DFT results

Task: estimate the SCAN result for Ag2 S2 Se2 Si1 Zn1 [Fmm2, No. 42].
Answer: electron effective mass 0.17 mₑ